DFT results

Ga<sub>2</sub>STe<sub>2</sub> [Imm2, orthorhombic] | HSE06 hybrid DFT | V/N 29.4 Å^3/atom